Calculated properties

Y2AsPO8 in I-4m2
functional: DFT (PBEsol)
ε_s: 9.8

Hf3ZrO8 in I-42m
functional: DFT (PBE)
ε_s: 148.8

AlGa2B3N3P3 in P31m
functional: DFT (PBE)
remark: doubtful
ε_s: 10.6

Al2PAs in Pmc21
functional: DFT (PBEsol)
ε_s: 11.1

MgGeNP in P3m1
functional: DFT (PBEsol)
ε_s: 11.3

RbO3I in R3m
functional: DFT (PBEsol)
ε_s: 8.6

LuCl3 in C2/m
functional: PBE+D3(BJ)
ε_s: 5.7

AlIn3O6 in R3
functional: DFT (PBE)
ε_s: 13.8

MgZn3O4 in Pm-3m
functional: DFT (PBEsol)
ε_s: 20.3

ZrSi2N4 in I-42d
functional: DFT (PBE)
ε_s: 21.5

SnSiO4 in Pmn21
functional: DFT (PBEsol)
ε_s: 12.9

HfZr2TiO8 in C222
functional: DFT (PBE)
ε_s: 24.6

InGaAl2O6 in R3
functional: DFT (PBE)
ε_s: 14.0

Ga4As2BrCl in Pm
functional: DFT (PBEsol)
remark: doubtful
ε_s: 17.6

TiO2 in P6222
functional: DFT (PBE)
ε_s: 8.5
experimental value: TiO2 (rutile, P42/mnm): static permittivity = 173 (single crystal, along the principal crystal axis)

MgTiO3 in R32
functional: DFT (PBEsol)
ε_s: 52.6
experimental value: MgTiO3 (R-3): static permittivity = 16

MgCdIn4O8 in F-43m
functional: DFT (PBEsol)
ε_s: 10.1

scheelite-type LuVO4 in I41/a
functional: DFT (PBE)
ε_s: 17.7

Li2KAgF4 in I-4
functional: DFT (PBE)
ε_s: 8.8

InAlO3 in R32
functional: DFT (PBE)
ε_s: 14.0

CdZnSiS4 in Imma
functional: DFT (PBE)
remark: doubtful
ε_s: 17.5

ZrS2 in Pca21
functional: DFT (PBEsol)
remark: doubtful
ε_s: 25.4
experimental value: ZrS2 (CdI2 type, P-3m1): static permittivity = 34.5 (in the basal plane, 298 K, from oscillator fit to reflectance, infrared reflectance)

AlAs
functional: DFT (PBE)
ε_s: 11.6
experimental value: static permittivity = 10.16 (zincblende)

BaYbPBr in R3m
functional: DFT (PBE)
ε_s: 15.0